Simulation summary

monoclinic ordered InTe0.5Se0.5 [Cm, no. 8], freestanding sheet, number of layers: 1 by HSE06+D3 (remark: doubtful) => valence band maximum below the vacuum level 5.7 eV
Ni2CuAl4 [R-3m], (11-20) surface, 10.1 Å film by MACE-MPA-0 (machine-learned potential) => surface formation energy 1.4 J m⁻²